Calculated properties

alpha-quartz SiO₂, Al-Li pair (Al_Si–Liᵢ), charge -1, spin 1/2, about C1 symmetry, nucleus: Li with 4 O at 1.83 to 1.96 Å, 1 Al at 2.56 Å and 1 Si at 2.62 Å, part of the defect, 3.45 Å from the atom with the most spin by hybrid DFT (HSE06) (remark: this charge is never the stable one) -> principal ⁷Li hyperfine value (smallest in size) 9.35 MHz, principal ⁷Li hyperfine value (middle in size) 9.55 MHz, principal ⁷Li hyperfine value (largest in size) 14.2 MHz